Simulation summary

formula	space group	functional	magnetization M [μB per atom]
Zr3Pt6Fe2Co	C2/m	PBEsol+SOC	0.38